Q: What does r²SCAN give for B on Mg's site in MgO (space group Fm-3m) (charge -1)?
A: The Bader charge of Mg (one atom 4.3 Å from the defect's centre) is 1.66 e and the Bader charge of Mg (one atom 4.9 Å from the defect's centre) is 1.66 e.